First-principles data

TiRu3B2 in Pnma, non-spin-polarized / r²SCAN / mass per unit volume 9.23 g/cm³ / cohesive energy of the solid 6.51 eV per atom / density of states at the Fermi level 0.525 per eV per atom
Li3Mg2Hf2O6N in C2/m / r²SCAN / mass per unit volume 6.36 g/cm³ / E_compound − E_competing phases 39 meV/atom / cohesive energy of the solid 5.83 eV per atom
CaFe2(CO3)4 in P-1 / r²SCAN / mass per unit volume 3.08 g/cm³ / E_compound − E_competing phases 20 meV/atom / cohesive energy of the solid 5.71 eV per atom
GdCu3O3 in R-3c / r²SCAN / mass per unit volume 6.53 g/cm³ / E_compound − E_competing phases 118 meV/atom / cohesive energy of the solid 5.00 eV per atom
FeZrO4 in P-1 / r2SCAN+U / mass per unit volume 5.21 g/cm³ / E_compound − E_competing phases 91 meV/atom
LiMn4Pt3 in Pmmm / r²SCAN / mass per unit volume 11.68 g/cm³ / E_compound − E_competing phases 47 meV/atom / cohesive energy of the solid 4.51 eV per atom / density of states at the Fermi level 0.42 per eV per atom
NaV3O6 in P63/m / r²SCAN / mass per unit volume 4.28 g/cm³ / E_compound − E_competing phases 34 meV/atom / cohesive energy of the solid 5.78 eV per atom / density of states at the Fermi level 0.24 per eV per atom
silver orthovanadate (Ag3VO4) in Pmn21 / r²SCAN / mass per unit volume 6.07 g/cm³ / E_compound − E_competing phases 35 meV/atom
NiTeO4 in P-421m / r2SCAN+U / mass per unit volume 6.33 g/cm³ / E_compound − E_competing phases 22 meV/atom
NbMoSn2 in P2/c / r²SCAN / mass per unit volume 6.94 g/cm³ / E_compound − E_competing phases 56 meV/atom / cohesive energy of the solid 4.68 eV per atom / density of states at the Fermi level 0.33 per eV per atom
Cu2Au4O3 in Pm / r²SCAN / mass per unit volume 13.24 g/cm³ / E_compound − E_competing phases 27 meV/atom / cohesive energy of the solid 3.69 eV per atom / density of states at the Fermi level 0.24 per eV per atom
Ba2Nb2O5 in Cmcm / r²SCAN / mass per unit volume 6.61 g/cm³ / E_compound − E_competing phases 32 meV/atom / cohesive energy of the solid 6.34 eV per atom / density of states at the Fermi level 0.26 per eV per atom
WGaSi in P6122 / r²SCAN / mass per unit volume 11.00 g/cm³ / E_compound − E_competing phases 83 meV/atom / cohesive energy of the solid 5.27 eV per atom / density of states at the Fermi level 0.53 per eV per atom
TiRu2P3 in Pnma, non-spin-polarized / r2SCAN+rVV10 / mass per unit volume 6.79 g/cm³ / cohesive energy of the solid 5.63 eV per atom / density of states at the Fermi level 0.496 per eV per atom
SrNi4ZnP3 in Cmcm / r²SCAN / mass per unit volume 6.29 g/cm³ / E_compound − E_competing phases 95 meV/atom / cohesive energy of the solid 4.20 eV per atom / density of states at the Fermi level 0.57 per eV per atom
Al2B5 in P63/mmc / r²SCAN / mass per unit volume 2.85 g/cm³ / E_compound − E_competing phases 214 meV/atom / cohesive energy of the solid 5.30 eV per atom / density of states at the Fermi level 0.16 per eV per atom
ZnWO3 in Fddd / r2SCAN+U / mass per unit volume 8.43 g/cm³
Li5Mn2CrTi2O10 in C2/m / r2SCAN+U / mass per unit volume 3.92 g/cm³
Y3GaO6 in R-3, non-spin-polarized / r2SCAN+U / mass per unit volume 5.34 g/cm³
nickel(II) pyrophosphate (Ni2P2O7) in C2/m / r2SCAN+U / mass per unit volume 4.18 g/cm³ / E_compound − E_competing phases 10 meV/atom; vs experiment: density 4.1698 g/cm³ (β, single crystal, 853 K, X-ray density, high-temperature Weissenberg X-ray)
YNiTiS5 in P1 / r2SCAN+rVV10 / mass per unit volume 3.77 g/cm³ / E_compound − E_competing phases 115 meV/atom / cohesive energy of the solid 5.06 eV per atom / density of states at the Fermi level 0.08 per eV per atom
CoTa2O7 in P-1 / r2SCAN+U+rVV10 / mass per unit volume 7.75 g/cm³ / E_compound − E_competing phases 79 meV/atom
ordered Ge0.75Si0.25O2 in Cmmm / r²SCAN / mass per unit volume 5.81 g/cm³ / E_compound − E_competing phases 50 meV/atom / cohesive energy of the solid 5.32 eV per atom
Pd5Te3 in P321 / r2SCAN+rVV10 / mass per unit volume 9.29 g/cm³ / E_compound − E_competing phases 22 meV/atom / cohesive energy of the solid 4.07 eV per atom / density of states at the Fermi level 0.34 per eV per atom
PdIn in Pm-3m / r²SCAN / mass per unit volume 10.47 g/cm³ / density of states at the Fermi level 0.313 per eV per atom
GeSeS in Cc / r2SCAN+rVV10 / mass per unit volume 3.73 g/cm³ / E_compound − E_competing phases 12 meV/atom / cohesive energy of the solid 3.62 eV per atom; vs experiment: GeSeS (α): density 4 g/cm³
HfTi4N in C2/c / r²SCAN / mass per unit volume 6.72 g/cm³ / E_compound − E_competing phases 50 meV/atom / cohesive energy of the solid 5.68 eV per atom / density of states at the Fermi level 0.60 per eV per atom
NaCuCoSe2 in P3m1 / r²SCAN / mass per unit volume 5.11 g/cm³ / E_compound − E_competing phases 11 meV/atom / cohesive energy of the solid 3.53 eV per atom
Sr3ScAs3 in Cmcm / r²SCAN / mass per unit volume 4.18 g/cm³ / cohesive energy of the solid 3.97 eV per atom
BiSbF in P1 / r2SCAN+rVV10 / mass per unit volume 7.93 g/cm³ / E_compound − E_competing phases 40 meV/atom / cohesive energy of the solid 3.23 eV per atom / density of states at the Fermi level 0.09 per eV per atom
LiGdHfO4 in Pnma / r²SCAN / mass per unit volume 8.00 g/cm³ / E_compound − E_competing phases 1 meV/atom / cohesive energy of the solid 6.78 eV per atom
Mg2VO3 in Ibam / r2SCAN+U / mass per unit volume 4.26 g/cm³ / E_compound − E_competing phases 8 meV/atom